Crystal  Method  Specific interfacial energy [J/m2]
V2Ga5 on AlN(000-1)  r²SCAN  1.93
TiB2/BP(110)  r²SCAN  3.23
VP/Si(110)  r²SCAN  1.68
Gd/F-terminated diamond(111)  r²SCAN  -6.41